DFT results

[r²SCAN] AmOCl [P4/nmm], I substituting for Cl, 1 in 8 (remark: doubtful: it relaxed to a cell whose proportions differ from the given one's by over 8%): near-Fermi-level density of states (DOS, window half-width ≈ 0.4 eV) = 0.757 states/eV per atom, DOS spin polarization near EF = 100 %, net spin magnetization integrated over the cell = 48 μ_B, largest atomic spin magnetic moment = 5.439 μ_B
[GGA-PBEsol] HfMoGa₆ [P4/mmm, No. 123]: near-Fermi-level density of states (DOS, window half-width ≈ 0.4 eV) = 0.416 states/eV per atom
[GGA-PBEsol] Pd₂Au₅Zn [Pbam, No. 55], Pt-for-Au substitution (site 3 of 3), substitution level 1/20: near-Fermi-level density of states (DOS, window half-width ≈ 0.4 eV) = 0.321 states/eV per atom
[GGA-PBEsol] Ti₁₂ZnSn₃ [Im3̄m, No. 229]: near-Fermi-level density of states (DOS, window half-width ≈ 0.4 eV) = 1.354 states/eV per atom, mixing enthalpy with respect to Pm3̄m Ti₃Sn and Pm3̄m Ti₃Zn = -2.537 meV atom⁻¹